Calculated properties

r²SCAN gives cubic caesium auride in Pm-3m, cubic (ε = -2.25% along [111], all other strain components zero) a direction-averaged hole mass mh (harmonic mean) of 0.129 m_e.

GGA-PBE predicts that orthorhombic Ba₃Ti₂ZrO₉ in Cmmm, orthorhombic (remark: doubtful) has a direction-averaged hole mass mh (harmonic mean) of 1.376 m_e.